DFT-r2SCAN run on calcium fluoride (CaF2) (Fm-3m, cubic), C1 (fluorite) structure, fully relaxed tensile deformation in the [100] direction (remark: past the first instability in r2SCAN) finished: distance between the F-F neighbours that the load stretches most (at 57.5% tensile strain) = 4.280 Å, distance between the F-F neighbours that the load stretches most (at 60% tensile strain) = 4.348 Å